{"compound": "the gas-phase reaction AlH2(NEtMe) → AlH3 + MeN=CHMe", "method": "ωB97M(2)//PBE0-D3(BJ)", "remark": "not checked against measurements", "enthalpy change of the reaction at 298 K [kJ mol⁻¹]": 170.5}
{"compound": "the gas-phase reaction Zr(iPr)(NMe2)3 → ZrH(NMe2)3 + propene", "method": "r²SCAN-D4//PBE0-D3(BJ)", "remark": "not checked against measurements", "enthalpy change of the reaction at 298 K [kJ mol⁻¹]": 101.0}
{"compound": "gas-phase reaction Al(CH3CH(CH2)CH3)2(CH3O) → Al(CH3CH(CH2)CH3)(CH3CHCH2)(CH3O) + CH3", "method": "CCSD(T)//PBE0-D3(BJ)", "remark": "not checked against measurements", "molar reaction enthalpy at 298 K [kJ mol⁻¹]": 331.7}
{"compound": "the gas-phase protolysis ScCp3 + HCOOH → Sc(HCOO)Cp2 + CpH", "method": "r²SCAN-D4//ωB97X-D3(BJ)", "remark": "the same calculation in ωB97M-V missed its lab check on transition metals' reaction enthalpies", "ΔH of reaction at 298 K [kJ mol⁻¹]": -129.6}